MgRhIn4 (space group I4/mcm, no. 140)
functional: DFT-r2SCAN
field gradient Vzz (Mg): -2.47 ×10²¹ V/m²
field gradient's asymmetry (Mg): 0.00
quadrupole coupling size (Mg): 11.9 MHz
highest NQR line (Mg): 3.57 MHz
field gradient Vzz (Rh): 2.85 ×10²¹ V/m²
field gradient's asymmetry (Rh): 0.00